α-AgCuPO4, at T = 300 K; r2SCAN meta-GGA; median vg of heat-carrying phonons along the direction of lowest κ 1.1 km s⁻¹; τ_median of heat carriers along the axis of smallest κ 3.8 ps